Computed values

Compound  Space group  Method  m_e* [mₑ]
monoclinic AlIn3B2N6  Cm, No. 8  LAK  0.22